## bare TiN(100), reaction MoF6 → MoF6* (between the inhibitors) at a full inhibitor layer of aniline (bound by aniline → C6H6N* + ½ H2; 4.5 per nm²), 1.78 nm² cell, gas at 10 Pa
transition-state theory on optB88-vdW//r²SCAN+rVV10 results
remark: not checked against measurements; from a constrained structure, not a true saddle; the adsorbed precursor is ionized, so this holds only at about one per cell; the top may be a constrained point on the way into the layer; with estimated vibrations
log10 of the net rate per site in s⁻¹, ignoring competing reactions (250 °C): -4.6
log10 of the net rate per site in s⁻¹, ignoring competing reactions (400 °C): -3.4
log10 of the net rate per site in s⁻¹, ignoring competing reactions (550 °C): -3.3

## wz-CoO(0001) with 5.7 bridging OH nm⁻², as a model of the native oxide on cobalt, reaction Ru(tmm)(CO)3 → C7H5O3Ru* + H* (by C-H scission, and then H2O leaves to the gas; Ru(tmm)(CO)3 = tricarbonyl(trimethylenemethane)ruthenium) at a full inhibitor layer of acetic acid (bound by AcOH + OH* → C2H3O2* + H2O; 5.7 per nm²), less one molecule per cell,, 1.40 nm² periodic slab, gas held at 10 Pa
transition-state theory on optB88-vdW//r²SCAN+rVV10 results
remark: not checked against measurements; from a constrained structure, not a true saddle; the highest top is that of the by-product's leaving; the true top may be higher; this method nearly closes the oxide's gap; with estimated vibrations
log10 of the net rate per site in s⁻¹, ignoring competing reactions (150 °C): -13.2
log10 of the net rate per site in s⁻¹, ignoring competing reactions (250 °C): -10.9
log10 of the net rate per site in s⁻¹, ignoring competing reactions (350 °C): -9.2

## amorphous HfO₂ with 6.7×10¹⁴ OH/cm², reaction [C4H10N]* + HfCl4 → Cl* + [C4H10N]HfCl3 at a full inhibitor layer of butylamine (bound by BuNH2 + OH* → C4H10N* + H2O; 4.2 per nm²), less one molecule per cell,, 1.19 nm² periodic slab, gas held at 10 Pa
transition-state theory on ωB97M-V//r²SCAN+rVV10 results
remark: not checked against measurements; from a constrained structure, not a true saddle; in the adsorbed product the ligand only bridges to the surface; one patch of a glass that a learned potential made; the constraint may raise the top; the products lie above the transition state; with estimated vibrations
log10 of the net rate per site in s⁻¹, ignoring competing reactions (150 °C): -4.6
log10 of the net rate per site in s⁻¹, ignoring competing reactions (250 °C): -0.1
log10 of the net rate per site in s⁻¹, ignoring competing reactions (350 °C): 2.9

## amorphous SiO2 with 4.1 OH per nm², reaction [C4H9O3P]H* + MoF6 → [C4H9O3P]MoF5* + HF at a full inhibitor layer of butylphosphonic acid (bound by BuPO3H2 + OH* → PC4H10O3* + H2O; 3.4 per nm²), less one molecule per cell,, 1.45 nm² cell, gas at 10 Pa
transition-state theory on HSE06-D3(BJ)//r²SCAN+rVV10 results
remark: not checked against measurements; a higher saddle may lie on the way; from a constrained structure, not a true saddle; one patch of a glass that a learned potential made; the products lie above the transition state; the separated products may be too high; the slab has a lower form; the top may be a constrained point on the way into the layer; with estimated vibrations
log10 of the net rate per site in s⁻¹, ignoring competing reactions (250 °C): -1.1
log10 of the net rate per site in s⁻¹, ignoring competing reactions (400 °C): -1.1
log10 of the net rate per site in s⁻¹, ignoring competing reactions (550 °C): -1.0

## amorphous Al₂O₃ with 7.2×10¹⁴ OH/cm², reaction B2H6 → B2H6* (in which its B-H bond parts), 1.11 nm² periodic slab, gas held at 10 Pa
transition-state theory on ωB97M-V//r²SCAN+rVV10 results
remark: r2SCAN+rVV10 missed its lab check on sticking probabilities; includes a surface proton's move; one patch of a glass that a learned potential made; other bonds change too; the product can fall back, so it assumes a further step that takes 1 s; the slab has a lower form; with estimated vibrations
log10 of the net rate per site in s⁻¹, ignoring competing reactions (150 °C): -1.3
log10 of the net rate per site in s⁻¹, ignoring competing reactions (250 °C): -3.4
log10 of the net rate per site in s⁻¹, ignoring competing reactions (350 °C): -4.8
log10 of the net rate per site in s⁻¹, ignoring competing reactions (450 °C): -5.9

## pristine W(110), reaction HfCpCl3 → Hf(C5H5)Cl2* + Cl* (HfCpCl3 = trichloro(cyclopentadienyl)hafnium) at a full inhibitor layer of bis(dimethylamino)dimethylsilane (bound by SiMe2(NMe2)2 → SiC4H12N* + C2H6N*; 1.3 per nm²), less one molecule per cell,, 1.48 nm² periodic slab, gas held at 10 Pa
transition-state theory on r²SCAN+rVV10 results
remark: not checked against measurements; an upper limit; with estimated vibrations
log10 of the net rate per site in s⁻¹, ignoring competing reactions (150 °C): 4.1
log10 of the net rate per site in s⁻¹, ignoring competing reactions (250 °C): 4.1
log10 of the net rate per site in s⁻¹, ignoring competing reactions (350 °C): 4.1

## non-crystalline Si₃N₄ with 4.3 surface NH₂ and 4.3 surface NH per square nanometer, reaction [C4H10O3Si]H* + MoO2Cl2 → [C4H10O3Si]MoO2Cl* + HCl at a full inhibitor layer of butyltrihydroxysilane (bound by Si(nBu)(OH)3 + NH2* → SiC4H11O3* + NH3; 3.4 per nm²), less one molecule per cell,, 1.16 nm² periodic slab, gas held at 10 Pa
transition-state theory on HSE06-D3(BJ)//r²SCAN+rVV10 results
remark: not checked against measurements; its edge-sharing tetrahedra may be unusually reactive; one patch of a glass that a learned potential made; the reference layer relaxed to a lower form; the slab has a lower form; with estimated vibrations
log10 of the net rate per site in s⁻¹, ignoring competing reactions (250 °C): 1.1
log10 of the net rate per site in s⁻¹, ignoring competing reactions (400 °C): 0.7
log10 of the net rate per site in s⁻¹, ignoring competing reactions (550 °C): 0.4

## pristine Mo(110), reaction GaMe3 → GaMe2* + Me* (GaMe3 = trimethylgallium) at a full inhibitor layer of butanethiol (bound by BuSH → C4H9S* + ½ H2; 5.9 per nm²), less one molecule per cell,, 1.54 nm² periodic slab, gas held at 10 Pa
transition-state theory on rev-vdW-DF2//r²SCAN+rVV10 results
remark: not checked against measurements; from a constrained structure, not a true saddle; the product can fall back, so it assumes a further step that takes 1 s; the top may be a constrained point on the way into the layer; with estimated vibrations
log10 of the net rate per site in s⁻¹, ignoring competing reactions (150 °C): -7.0
log10 of the net rate per site in s⁻¹, ignoring competing reactions (250 °C): -8.3
log10 of the net rate per site in s⁻¹, ignoring competing reactions (350 °C): -9.3

## amorphous InGaZnO4 with 6.9 OH per nm², reaction O-[C3H9Si]* + MoO2Cl2 → O-MoO2Cl* + [C3H9Si]Cl at a full inhibitor layer of (dimethylamino)trimethylsilane (bound by SiMe3(NMe2) + H* → SiC3H9* + C2H7N; 3.4 per nm²), 1.16 nm² cell, gas at 10 Pa
transition-state theory on optB88-vdW//r²SCAN+rVV10 results
remark: not checked against measurements; one patch of a glass that a learned potential made; the slab has a lower form; with estimated vibrations
log10 of the net rate per site in s⁻¹, ignoring competing reactions (250 °C): -19.3
log10 of the net rate per site in s⁻¹, ignoring competing reactions (400 °C): -15.5
log10 of the net rate per site in s⁻¹, ignoring competing reactions (550 °C): -13.1

## pristine Ru(0001), reaction Ru(tmm)(CO)3 → Ru(tmm)(CO)3* (between the inhibitors; Ru(tmm)(CO)3 = tricarbonyl(trimethylenemethane)ruthenium) at a full inhibitor layer of trimethylamine (bound by NMe3 → C3H8N* + ½ H2; 3.2 per nm²), less one molecule per cell,, 1.57 nm² periodic slab, gas held at 10 Pa
transition-state theory on r²SCAN+rVV10 results
remark: not checked against measurements; from a constrained structure, not a true saddle; other bonds change too; the top may be a constrained point on the way into the layer; with estimated vibrations
log10 of the net rate per site in s⁻¹, ignoring competing reactions (150 °C): 3.9
log10 of the net rate per site in s⁻¹, ignoring competing reactions (250 °C): 3.1
log10 of the net rate per site in s⁻¹, ignoring competing reactions (350 °C): 2.6

## amorphous MoO₃ with an OH density of 4.1 nm⁻², as a model of native Mo oxide, reaction [C4H9S]* + MoO2Cl2 → Cl* + [C4H9S]MoO2Cl at a full inhibitor layer of butanethiol (bound by BuSH + OH* → C4H9S* + H2O; 4.1 per nm²), 1.46 nm² periodic slab, gas held at 10 Pa
transition-state theory on HSE06-D3(BJ)//r²SCAN+rVV10 results
remark: not checked against measurements; no saddle was found; one patch of a glass that a learned potential made; the products lie above the transition state; with estimated vibrations
log10 of the net rate per site in s⁻¹, ignoring competing reactions (250 °C): -12.2
log10 of the net rate per site in s⁻¹, ignoring competing reactions (400 °C): -8.2
log10 of the net rate per site in s⁻¹, ignoring competing reactions (550 °C): -5.7

## amorphous TiO₂ with 4.1×10¹⁴ OH/cm², reaction C4H12NOSi* + H2O → C4H13NOSi + OH* at a full inhibitor layer of bis(dimethylamino)dimethylsilane (bound by SiMe2(NMe2)2 + H* → SiC4H12N* + C2H7N; 2.0 per nm²), 1.46 nm² periodic slab, gas held at 10 Pa
transition-state theory on rev-vdW-DF2//r²SCAN+rVV10 results
remark: r2SCAN+rVV10 missed its lab check on layers' densities and losses; a higher saddle may lie on the way; one patch of a glass that a learned potential made; the loss may only thin the layer
log10 of the net rate per site in s⁻¹, ignoring competing reactions (150 °C): -5.2
log10 of the net rate per site in s⁻¹, ignoring competing reactions (250 °C): -4.2
log10 of the net rate per site in s⁻¹, ignoring competing reactions (350 °C): -3.5
log10 of the net rate per site in s⁻¹, ignoring competing reactions (450 °C): -3.0

## pristine Co(0001), reaction Ru(tmm)(CO)3 → Ru(tmm)(CO)2* + CO* (Ru(tmm)(CO)3 = tricarbonyl(trimethylenemethane)ruthenium) at a full inhibitor layer of 3-hexyne (bound by hexyne → C6H9* + ½ H2; 3.4 per nm²), 1.47 nm² periodic slab, gas held at 10 Pa
transition-state theory on rev-vdW-DF2//r²SCAN+rVV10 results
remark: not checked against measurements; from a constrained structure, not a true saddle; the top may be a constrained point on the way into the layer; with estimated vibrations
log10 of the net rate per site in s⁻¹, ignoring competing reactions (150 °C): -27.6
log10 of the net rate per site in s⁻¹, ignoring competing reactions (250 °C): -22.8
log10 of the net rate per site in s⁻¹, ignoring competing reactions (350 °C): -19.5

## Cu₂O(100) with 5.6×10¹⁴ cm⁻² bridging OH (copper native oxide model), reaction HfCl4 → HfCl3* + Cl* at a full inhibitor layer of butanethiol (bound by BuSH + OH* → C4H9S* + H2O; 5.6 per nm²), less one molecule per cell,, 1.43 nm² periodic slab, gas held at 10 Pa
transition-state theory on optB88-vdW//r²SCAN+rVV10 results
remark: not checked against measurements; a product has no bond to the surface, and might desorb; a surface atom is drawn up, over an unknown barrier; from a constrained structure, not a true saddle; the top may be a constrained point on the way into the layer; with estimated vibrations
log10 of the net rate per site in s⁻¹, ignoring competing reactions (150 °C): -6.4
log10 of the net rate per site in s⁻¹, ignoring competing reactions (250 °C): -5.3
log10 of the net rate per site in s⁻¹, ignoring competing reactions (350 °C): -4.5

## pristine Cu(111), reaction phenol → C6H5O* + H* (by C-H scission), 0.88 nm² periodic slab, gas held at 10 Pa
transition-state theory on r²SCAN+rVV10 results
remark: this method missed its lab check on sticking probabilities; assumes that the H is carried off; with estimated vibrations
log10 of the net rate per site in s⁻¹, ignoring competing reactions (150 °C): -4.8
log10 of the net rate per site in s⁻¹, ignoring competing reactions (250 °C): -3.9
log10 of the net rate per site in s⁻¹, ignoring competing reactions (350 °C): -3.3
log10 of the net rate per site in s⁻¹, ignoring competing reactions (450 °C): -2.8